formula & space group & system & functional & remark & result \\
\hline
electron-impact dissociative attachment of Co(O)H$_2$ gas forming CoH$_2$ and O⁻ & - & - & B2GP-PLYP-D3(BJ)//ωB97X-D3(BJ) & not checked against measurements; the double hybrid and the other functionals disagree; spin-contaminated; a species has a lower, rearranged form; the neutral has a lower form & thermochemical threshold energy at 0 K 0.54 eV \\
bare TiN(100) slab & - & reaction [C4H9S]* + WCl5 → Cl* + [C4H9S]WCl4 at a full inhibitor layer of butanethiol (bound by BuSH → C4H9S* + ½ H2; 5.6 per nm²), less one molecule per cell,, 10 Pa gas pressure, 1.78 nm² cell & transition-state theory on r2SCAN+rVV10 & not checked against measurements; in the adsorbed product the ligand only bridges to the surface; other bonds change too; the reference layer relaxed to a lower form; with estimated vibrations & Arrhenius activation energy of desorption of the gaseous product (400 °C) 1.15 eV; log10 of the prefactor of desorption of the gaseous product in s⁻¹ (400 °C) 21.3; log10 of the rate constant of desorption of the gaseous product in s⁻¹ (400 °C) 12.7 \\
Si-Si scission by NH$_2$O⁻(aq) (Si model cluster: SiH$_2$(SiH$_3$)-SiH$_3$) & - & microsolvated by 3 extra waters, 1 mol/L etchant, associative route, not the most favorable path found & ωB97M-V/SMD//B3LYP-D4 & this method missed its lab check & Gibbs energy barrier at 25 °C (largest rise from the reactants or any minimum reached first) 69.2 kJ/mol \\
gas-phase reaction Ru(EtCp)(dmpd) + H2O → Ru(EtCp)(OH) + Hdmpd & - & dmpd: 2,4-dimethylpentadienyl & ωB97M-V//PBE0-D3(BJ) & not checked against measurements; the saddle lies below the separated products; the barrier from the reactants' complex may be much higher & activation enthalpy at 298 K (one step, from separated reactants) 94.0 kJ/mol; Gibbs energy of activation at 298 K and 1 bar (one step, from separated reactants) 141 kJ/mol; Gibbs energy of activation at 500 K and 1 bar (one step, from separated reactants) 174 kJ/mol; Gibbs energy of activation at 700 K and 1 bar (one step, from separated reactants) 206 kJ/mol \\
gaseous SiCl2(SMe2) & - & name: dichloro(dimethyl sulfide)silicon & PBE0-D3(BJ)//ωB97X-D3(BJ) & not checked against measurements & vertical ionization energy 8.17 eV; adiabatic ionization energy 7.44 eV; adiabatic electron affinity (the anion is in loosely held pieces) 0.77 eV; anion vertical detachment energy (the anion is in loosely held pieces) 1.82 eV \\
wurtzite aluminium nitride & - & beryllium atom occupying an aluminum lattice site & r2SCAN with HSE06 band edges + a polaron self-interaction correction & this method missed its lab check on levels & zero phonon line (electron capture at charge 0) 4.32 eV; relaxation energy (electron capture at charge 0) 1.13 eV; mean phonon energy (electron capture at charge 0) 64 meV; lower bound on the Huang Rhys factor (electron capture at charge 0) 17.5; classical barrier to nonradiative capture (electron capture at charge 0) 2.25 eV; emission width at 300 K (electron capture at charge 0) 0.69 eV \\
indium monoantimonide (InSb) & #216 & selenium replacing antimony at the intrinsic stacking fault on the (111) plane, charge state +1 & HSE06 on r2SCAN geometries (VASP) & not checked against measurements; uncertain by about 0.005 eV from the potential step across the fault & segregation energy (on the site nearest the fault plane, negative if bound, from the side of the polar fault on which the guest's energy is lower) -0.016 eV \\
elemental tantalum (Ta) & #136 & copper diffusing interstitially & r2SCAN & not checked against measurements & solution energy at the highest saddle (against bulk Cu) 3.38 eV \\
cleavage of the AlCl–SH bond in gas-phase AlCl(SH) & - & - & B2GP-PLYP-D3(BJ)//ωB97X-D3(BJ) & not checked against measurements & bond dissociation energy at 0 K 2.01 eV \\
Ag(NH$_3$)(H$_2$O)$_3$+ + NH$_3$ = Ag(NH$_3$)$_2$+ + 3 H$_2$O (in water) & - & - & LC-ωPBE-D3(BJ)/SMD//B3LYP-D4 with no outer waters & the same calculation in ωB97M-V/SMD missed its lab check; the method's mean absolute error on like measurements is 8.8 log units & log10 of the binding constant at 25 °C 11.2 \\
WC & P-6m2 & free-standing 1.26 nm thick (10-10) film, 10 atomic layers, unlike faces with the top one C-terminated, 300 K, current along [0001], by projection on atomic spheres & r2SCAN & magnetic here, unlike the bulk, perhaps spuriously; functionals differ widely on its moments; another spin state competes & share of the ballistic conductance (layer 1 from the top, C) 9.3 %; share of the ballistic conductance (layer 2 from the top, W) 11.4 %; share of the ballistic conductance (layer 3 from the top, C) 2.3 %; share of the ballistic conductance (layer 4 from the top, W) 6.7 %; share of the ballistic conductance (layer 5 from the top, C) 0.9 %; share of the ballistic conductance (layer 6 from the top, W) 6.6 % \\
gaseous MoCl3(OiPr) & - & name: trichloro(isopropoxo)molybdenum & binary-encounter-Bethe (BEB) theory on Hartree-Fock orbitals with an ωB97M-V threshold & not checked against measurements; Hartree-Fock's electronic state may differ from DFT's & total electron-impact ionization cross section at 10 eV 0.126 Å²; total electron-impact ionization cross section at 12 eV 0.318 Å²; total electron-impact ionization cross section at 15 eV 1.79 Å²; total electron-impact ionization cross section at 20 eV 6.58 Å²; total electron-impact ionization cross section at 30 eV 13.6 Å²; total electron-impact ionization cross section at 50 eV 19.8 Å² \\
the reaction Al(N(CH3)2)3* + CuI* → Al(N(CH3)2)3I* + Cu* on Al-terminated θ-CuAl2(001) & - & - & harmonic transition-state theory on rev-vdW-DF2 & this method missed its lab check on barriers; the saddle is only one stage's, and another may be higher; DFT didn't follow the whole path & log10 of the forward rate constant in s⁻¹ (200 °C, per site at unit coverages) -2.1; log10 of the forward rate constant in s⁻¹ (300 °C, per site at unit coverages) 0.3; log10 of the forward rate constant in s⁻¹ (400 °C, per site at unit coverages) 2.0 \\
bare Co(0001) & - & C atom (in CH3Al; bonded to 3 H and Al) of reacted AlMe3 (split into CH3Al (on Co) and 2 × CH3 (on Co)), coverage 1.19 per nm² & PBEsol ΔSCF on r2SCAN+rVV10 geometries & its lab check passed, but had no case like this; other products may be lower; the hole is probably overscreened in this small cell & core-level C 1s binding energy (from the Fermi level, calibrated to one measured line) 283.85 eV \\
gaseous SnH2Et2 & - & name: diethyldihydridotin & CCSD(T)//ωB97X-D3(BJ) & not checked against measurements & vertical ionization energy 9.50 eV; adiabatic ionization energy 8.63 eV \\
H$_2$SO$_4$-assisted hydrolysis of the B-O bond in B(OH)$_2$-OSi(OH)$_3$ (a borosilicate glass cluster model) in aqueous solution & - & microsolvated by 3 additional H2O, c(preassociated etchant) = 1 mol/L, competing associative path, not the lowest path found & ωB97M-V/SMD//B3LYP-D4 & this method missed its lab check & Gibbs energy barrier at 25 °C (largest rise from the reactants or any minimum reached first) 60.2 kJ/mol \\
gas-phase reaction MnEt(CO)5 → Mn(CO)5 + Et & - & - & a collision-limit estimate on ωB97M-V//PBE0-D3(BJ) & not checked against measurements & log10 of an upper bound on the high-pressure rate constant in s⁻¹ (200 °C) -0.1; log10 of an upper bound on the high-pressure rate constant in s⁻¹ (300 °C) 3.4; log10 of an upper bound on the high-pressure rate constant in s⁻¹ (400 °C) 5.8 \\
hydroxylated m-ZrO$_2$($\bar{1}$11) with 4.5 bridging OH/nm² & - & reaction C4H9O2* + H2O → C4H10O2 + OH* at a full inhibitor layer of butanal (bound by butanal + H* → C4H9O*; 3.0 per nm²), 1.33 nm² supercell & rev-vdW-DF2//r2SCAN+rVV10 & r2SCAN+rVV10 missed its lab check on layers' densities and losses; a higher saddle may lie on the way & activation barrier (from the adsorbed state) 1.24 eV; transition-state energy (relative to the separated reactants) 0.07 eV \\
alpha-aluminium oxide & - & defect pair of a fluorine atom occupying an oxygen lattice site and a vacancy on the aluminum sublattice, charge 0, spin 1, about C1 symmetry, nucleus: Al with 6 O at 1.84 to 2.00 Å, 1.87 Å from the atom with the most spin & PBEsol on HSE06 geometries & - & quadrupole coupling eQVzz/h of ²⁷Al -1.94 MHz; net spin on the atom (in its Voronoi cell) -0.003 electrons \\
amorphous In-Ga-O with In:Ga = 2:1 & - & O atom (bonded to 4 In; 3.14 Å from the defect) at an O vacancy (charge 0; the missing O was bonded to 2 In and 1 Ga; nearest metals In at 1.7 Å, In at 1.7 Å, Ga at 2.6 Å, Ga at 3.1 Å and Ga at 3.3 Å) & HSE06 on r2SCAN geometries & such values missed their lab check; a learned potential made the glass; it may ionize in a larger cell & quadrupole coupling C_Q of ¹⁷O 2.78 MHz \\
monoclinic HfO2 & P21/c & Nb on Hf's site next to a vacancy of O, on the O site with 4 Hf neighbours at a mean 2.20 Å, net spin 1 μB at charge -2 and 2 μB at charge -3, in a metastable form at charge -3 & r2SCAN & one charge would lose its carrier to a band; the host also self-traps holes; such values missed their lab check & emission width at 0 K (hole capture at charge -3) 0.44 eV \\
ligand exchange reaction [Hg(H$_2$O)$_6$]²⁺ + C$_2$H$_3$N$_3$ → [Hg(C$_2$H$_3$N$_3$)(H$_2$O)$_5$]²⁺ + H$_2$O in water & - & ligand, in any protonation state: 1,2,4-triazole & PBE0-D3(BJ)/SMD//B3LYP-D4 with no outer waters & the same calculation in ωB97M-V/SMD missed its lab check; the method's mean absolute error on like measurements is 8.8 log units & log10 of the binding constant at 25 °C 4.0 \\
pseudomorphic Os film on monolayer WS$_2$ & - & 2-monolayer film & r2SCAN+rVV10 & - & work function 4.96 eV; shortest distance from the first layer to substrate S 2.32 Å; Bader charge per atom of the first layer 0.18 e; magnitude of the top layer's Hirshfeld spin moment per atom 0.00 μB; top layer's d-band centre relative to the Fermi level -1.58 eV \\
SiH(CF$_3$)⁺ → CF$_3$⁺ + SiH (gas phase) & - & - & ωB97M-V//ωB97X-D3(BJ) & not checked against measurements & dissociation energy at 0 K 2.52 eV \\
clean (110) surface of tungsten & - & (cyclopentadienyl)trimethoxohafnium adsorbed on a full inhibitor layer of (dimethylamino)trimethylsilane (bound by SiMe3(NMe2) → SiC5H14N* + ½ H2; 2.0 per nm²), 1.48 nm² supercell & r2SCAN+rVV10 & not checked against measurements & molecular adsorption energy (negative if bound) -0.70 eV \\
gaseous MoCl3(OtBu)⁻ & - & quartet, anion of: (tert-butoxo)trichloromolybdenum & ωB97X-D3(BJ) & - & shortest Mo-Cl distance (center to ligand) 2.328 Å; longest Mo-Cl distance (center to ligand) 2.404 Å; Mo-O distance 1.898 Å; smallest Cl-Mo-Cl angle 96 degrees; largest Cl-Mo-Cl angle 145 degrees; smallest Cl-Mo-O angle 94 degrees \\
an O vacancy holding one H in amorphous Ga-Zn oxide (Ga:Zn = 5:1) & - & mean over 5 sites with 2 Ga + 1 Zn around the site & HSE06 & a learned potential made the glass; not checked against measurements; the RPA puts such levels lower in energy & transition level below conduction band (+1/-1) -0.16 eV; transition level below conduction band (+1/-1, after any downhill hop at each charge) -0.23 eV \\
Ga replacing Hf near the interface of an amorphous HfO$_2$ layer on amorphous InGaZn$_4$O$_7$ & - & a-HfO$_2$ side, 3.8 Å from interface 1, site with 7 O nearest neighbors & HISS & one site in one model; includes a wider rearrangement of the stack; its depth differs with its charge; the same calculation in HSE06 missed its lab check & transition level above valence band of amorphous InGaZn4O7 (+1/-1) 2.15 eV \\
the reaction SiCl2CH3* → SiClCH3* + Cl* on Si-terminated PtSi(011) (axes b < a < c) & - & - & RPBE//rev-vdW-DF2 & - & activation barrier from the adsorbed reactant 0.73 eV \\
held-flat layered hexagonal GaN with 6.25% O substituting on the anion sublattice and 2.08% charge-compensating vacancies on the cation sublattice & - & σ = 0, Ga$_{47}$N$_{45}$O$_3$ supercell & PBEsol & not checked against measurements & lattice constant a 3.310 Å; lattice constant c 4.695 Å \\
a-Si$_3$N$_4$ with 4.3 NH$_2$/nm² and 4.3 NH/nm² & - & reaction N-H* + Ru(EtCp)(dmpd) → N-Ru(dmpd)* + EtCpH (Ru(EtCp)(dmpd) = (2,4-dimethylpentadienyl)(ethylcyclopentadienyl)ruthenium), 1.16 nm² supercell & optB88-vdW//r2SCAN+rVV10 & not checked against measurements; its edge-sharing tetrahedra may be unusually reactive; one patch of a glass that a learned potential made; the slab has a lower form & reaction energy (from the separated reactants to the adsorbed products) 0.30 eV; reaction energy (from the separated reactants to the separated products) 1.22 eV; desorption energy of the gaseous product 0.92 eV \\
zincite (zinc monoxide) & - & oxygen divacancy, N↑ − N↓ equivalent to 0 μB at q = +2 and 1 μB at q = +1 & HISS & one charge is never the lowest (negative U) & mass-weighted displacement ΔQ between the charge states (+2/+1) 5.87 amu^½ Å; largest displacement of an atom between the charge states (+2/+1) 0.41 Å \\